Calculated properties

With PET-OMAD-S (machine-learned potential), we obtain for ScTaPbGe3 (No. 5) (remark: doubtful: the cell and its end members may not have kept one structure) a formation energy referenced to the F222 phases of ScTaGe4 and ScTaPb4 of 105.6 meV atom⁻¹.